1. holmium platinum germanide HoPtGe (Pnma, orthorhombic): r2SCAN meta-GGA number of electrons in occupied 4p states per Ge atom 3.0, centroid of the occupied Ge 4p PDOS (E<sub>F</sub> = 0) -3.38 eV
2. Ca<sub>2</sub>Ga<sub>2</sub>O<sub>2</sub>Se<sub>3</sub> (P-3m1, trigonal): r2SCAN+rVV10 number of electrons in occupied 4s states per Ga atom 0.9, occupied Ga 4s band center relative to the valence band maximum -8.26 eV, number of electrons in occupied 4p states per Ga atom 1.1, occupied Ga 4p band center relative to the valence band maximum -4.92 eV, number of electrons in occupied 2p states per O atom 5.1, occupied O 2p band center relative to the valence band maximum -4.09 eV
3. Cu2HfSeS2 (C2/m): r2SCAN meta-GGA number of electrons in occupied 3d states per Cu atom 9.7, occupied Cu 3d band center relative to the valence band maximum -2.24 eV, number of electrons in occupied 5d states per Hf atom 2.8, number of electrons in occupied 4p states per Se atom 4.6, occupied Se 4p band center relative to the valence band maximum -3.07 eV, number of electrons in occupied 3p states per S atom 4.8
4. MgCuAu3 (C2/c): r2SCAN meta-GGA number of electrons in occupied 3d states per Cu atom 9.8, centroid of the occupied Cu 3d PDOS (E<sub>F</sub> = 0) -2.54 eV, number of electrons in occupied 5d states per Au atom 9.8, centroid of the occupied Au 5d PDOS (E<sub>F</sub> = 0) -4.81 eV
5. intermetallic TaVRh (P4mm, tetragonal): r2SCAN meta-GGA number of electrons in occupied 5d states per Ta atom 3.9, centroid of the occupied Ta 5d PDOS (E<sub>F</sub> = 0) -2.58 eV, number of electrons in occupied 3d states per V atom 3.9, centroid of the occupied V 3d PDOS (E<sub>F</sub> = 0) -1.81 eV, number of electrons in occupied 4d states per Rh atom 8.2, centroid of the occupied Rh 4d PDOS (E<sub>F</sub> = 0) -3.40 eV
6. thorium ruthenium silicide ThRuSi<sub>3</sub> (I4mm, tetragonal): r2SCAN meta-GGA number of electrons in occupied 6d states per Th atom 2.8, centroid of the occupied Th 6d PDOS (E<sub>F</sub> = 0) -3.59 eV, number of electrons in occupied 5f states per Th atom 0.6, centroid of the occupied Th 5f PDOS (E<sub>F</sub> = 0) -2.01 eV, number of electrons in occupied 4d states per Ru atom 7.6, centroid of the occupied Ru 4d PDOS (E<sub>F</sub> = 0) -3.02 eV
7. intermetallic AgIn<sub>12</sub>Ga<sub>6</sub> (R-3, rhombohedral): r2SCAN meta-GGA number of electrons in occupied 4s states per Ga atom 1.2, centroid of the occupied Ga 4s PDOS (E<sub>F</sub> = 0) -5.73 eV, number of electrons in occupied 4p states per Ga atom 1.9, centroid of the occupied Ga 4p PDOS (E<sub>F</sub> = 0) -3.55 eV
8. UH4I5 (I4): r2SCAN+rVV10 number of electrons in occupied 6d states per U atom 2.7, number of electrons in occupied 5f states per U atom 2.9, occupied U 5f band center relative to the valence band maximum -0.83 eV, number of electrons in occupied 1s states per H atom 1.0, occupied H 1s band center relative to the valence band maximum -4.39 eV, number of electrons in occupied 5p states per I atom 5.0
9. intermetallic FeRhPtZn (F-43m, cubic): r2SCAN meta-GGA number of electrons in occupied 3d states per Zn atom 10, centroid of the occupied Zn 3d PDOS (E<sub>F</sub> = 0) -7.62 eV
10. intermetallic MgCuGa (Imma, orthorhombic): r2SCAN meta-GGA number of electrons in occupied 3d states per Cu atom 9.7, centroid of the occupied Cu 3d PDOS (E<sub>F</sub> = 0) -3.81 eV, number of electrons in occupied 4s states per Ga atom 1.3, centroid of the occupied Ga 4s PDOS (E<sub>F</sub> = 0) -7.31 eV, number of electrons in occupied 4p states per Ga atom 3.1, centroid of the occupied Ga 4p PDOS (E<sub>F</sub> = 0) -3.87 eV
11. intermetallic ScMnGa<sub>2</sub> (Cmcm, orthorhombic): r2SCAN meta-GGA number of electrons in occupied 3d states per Sc atom 1.9, centroid of the occupied Sc 3d PDOS (E<sub>F</sub> = 0) -1.75 eV, number of electrons in occupied 3d states per Mn atom 5.6, centroid of the occupied Mn 3d PDOS (E<sub>F</sub> = 0) -2.90 eV, number of electrons in occupied 4s states per Ga atom 1.2, centroid of the occupied Ga 4s PDOS (E<sub>F</sub> = 0) -6.79 eV
12. intermetallic Ti<sub>4</sub>PdAl<sub>5</sub> (P4/mmm, tetragonal): r2SCAN meta-GGA number of electrons in occupied 3d states per Ti atom 3.0, centroid of the occupied Ti 3d PDOS (E<sub>F</sub> = 0) -1.38 eV, number of electrons in occupied 4d states per Pd atom 9.4, centroid of the occupied Pd 4d PDOS (E<sub>F</sub> = 0) -4.15 eV, number of electrons in occupied 3p states per Al atom 2.4, centroid of the occupied Al 3p PDOS (E<sub>F</sub> = 0) -3.20 eV
13. GeV<sub>2</sub>I<sub>6</sub> (C2/m, monoclinic): r2SCAN+U+rVV10 number of electrons in occupied 4s states per Ge atom 2.0, occupied Ge 4s band center relative to the valence band maximum -6.94 eV, number of electrons in occupied 4p states per Ge atom 1.9, number of electrons in occupied 3d states per V atom 3.7, occupied V 3d band center relative to the valence band maximum -1.22 eV, number of electrons in occupied 5p states per I atom 5.3
14. Cs<sub>2</sub>Si<sub>2</sub>S<sub>5</sub> (C2/c, monoclinic): r2SCAN+rVV10 number of electrons in occupied 5p states per Cs atom 6.0, occupied Cs 5p band center relative to the valence band maximum -7.26 eV, number of electrons in occupied 3p states per Si atom 2.2, number of electrons in occupied 3p states per S atom 4.8, occupied S 3p band center relative to the valence band maximum -1.94 eV
15. strontium gold indium silicide SrAu<sub>7</sub>In<sub>2</sub>Si<sub>2</sub> (C2/m, monoclinic): r2SCAN meta-GGA number of electrons in occupied 3p states per Si atom 3.2, centroid of the occupied Si 3p PDOS (E<sub>F</sub> = 0) -4.43 eV
16. Y3NiGa3Sn2 (P-62m): r2SCAN meta-GGA number of electrons in occupied 4p states per Ga atom 2.2, centroid of the occupied Ga 4p PDOS (E<sub>F</sub> = 0) -3.43 eV, number of electrons in occupied 5s states per Sn atom 1.3, centroid of the occupied Sn 5s PDOS (E<sub>F</sub> = 0) -7.85 eV, number of electrons in occupied 5p states per Sn atom 2.9, centroid of the occupied Sn 5p PDOS (E<sub>F</sub> = 0) -2.69 eV